- YWN3 in R-3c, no spin: r²SCAN ρ$_{calc}$ 8.80 g cm⁻³, cohesive energy (E$_{coh}$) 6.41 eV per atom, density of states at the Fermi energy 0.014 per eV per atom
- cubic In$_{3}$La in Pm$\bar{3}$m, interstitial H atom (H$_\text{i}$): MS2 total magnetic moment of the cell with one extra H atom relative to the pristine cell 0.00 μ_B
- orthorhombic AlKP$_{2}$ in P2$_{1}$2$_{1}$2$_{1}$: HSE calculated band gap 2.3 eV
- orthorhombic AlAgI$_{4}$ in Pnma: r2SCAN+rVV10 net magnetic moment μ 0.0 Bohr magnetons per atom
- orthorhombic ordered Mg$_{0.5}$Zn$_{0.5}$As$_{2}$(313) slab in F222: r²SCAN (remark: may be polar) surface energy σ 0.6 J m⁻²
- pyrite-type tin(IV) oxide(111) slab: r²SCAN surface energy σ 1.3 J m⁻²
- tetragonal Al$_{4}$Pd$_{2}$Ni$_{13}$W in P4/m, neutral Al vacancy defect (Vac$_\text{Al}$), Al-rich regime: r²SCAN defect formation energy 3.5 eV
- rhombohedral Ti$_{13}$Lu$_{3}$C$_{8}$ in R$\bar{3}$m, dilute solid solution of oxygen: r²SCAN E$_{sol}$(O_C) -8.09 eV, C-site substitutional solution enthalpy of O at solute saturation -1.65 eV, change in supercell volume on replacing one carbon atom with oxygen -4.4 Å3
- monoclinic Re$_{3}$Mo$_{4}$W$_{4}$Si$_{22}$ in C2/m: r²SCAN formation energy -0.3 eV per atom
- orthorhombic TiMg$_{19}$O$_{20}$ in Cmmm: r²SCAN net magnetic moment μ 0.0 Bohr magnetons per atom
- monoclinic AuLiO$_{2}$ in C2/m: r²SCAN formation energy -0.9 eV per atom
- trigonal Tc$_{2}$RhO$_{6}$(11$\bar{2}$0) slab in P$\bar{3}$1m: r²SCAN electron work function 5.2 eV
- CoNiSn3 in Pnma, (100) surface: RPBE ΔE_H (RPBE) -0.06 eV
- tetragonal ZnCu$_{2}$GeO$_{4}$ in I$\bar{4}$2d, elements: metals: HSE lowest antisite pair formation energy 1.81 eV
- W18C19 in P-6, interstitial H: r²SCAN binding energy E$_{b}$ of one inserted H atom 0.75 eV, change in cell volume induced by one extra hydrogen atom 0.8 Å3, total magnetic moment of the cell with one extra H atom relative to the pristine cell 0.00 μ_B
- triclinic Rh$_{16}$Sr$_{5}$O$_{32}$ in P1: r²SCAN ρ$_{calc}$ 6.99 g cm⁻³, signed distance to the hull of all other phases (positive above) 22 meV atom⁻¹, cohesive energy (E$_{coh}$) 4.91 eV per atom, density of states at the Fermi energy 0.32 per eV per atom
- PbBi2O6 in P-31m: r²SCAN average volume per atom 16 Å^3/atom
- rhombohedral ordered Ga$_{0.75}$Al$_{1.25}$O$_{3}$ in R3: r²SCAN average volume per atom 9 Å^3/atom
- Li2WO4 in R-3: r²SCAN bulk elastic modulus 47 GPa
- tetragonal Ga$_{2}$Ir$_{4}$CsGe$_{2}$ in I4/mmm: r2SCAN+rVV10 formation energy -0.3 eV per atom
- monoclinic ordered InSb$_{0.25}$As$_{0.75}$ in P2$_{1}$/m: r2SCAN+rVV10 average volume per atom 29 Å^3/atom
- Li2Ti4Cu3 in I4/mmm: r2SCAN+rVV10 formation energy 0.0 eV per atom
- tetragonal SnHgAg$_{2}$Te$_{4}$ in I$\bar{4}$2m, neutral Hg vacancy defect (Vac$_\text{Hg}$): r2SCAN+rVV10 vacancy-induced change in total magnetic moment 0.00 μ_B
- orthorhombic ZnUO$_{4}$ (zinc monouranate) in Pbcn: r²SCAN bulk elastic modulus 138 GPa